BiO₂ in Pnna; DFT (r2SCAN) (remark: has imaginary modes); largest imaginary phonon frequency -19 1/cm; maximum phonon wavenumber 678 1/cm